Simulation summary

The magnesium–chlorine complex (Mg_Zr–Cl_O) in m-zirconium oxide (charge 0, spin 1/2, on the O site with 3 Zr at a mean 2.09 Å, about C1 symmetry, nucleus: Mg with 5 O at 1.95 to 2.45 Å and 1 Cl at 2.34 Å, part of the defect, 2.33 Å from the atom with the most spin) was studied in r2SCAN on HSE06 geometries (remark: this charge is never the stable one; the isotropic part lacks core polarization), where its A_iso(²⁵Mg) equals 1.06 MHz and its ²⁵Mg axial hyperfine parameter b (A∥ = a + 2b) equals -0.20 MHz.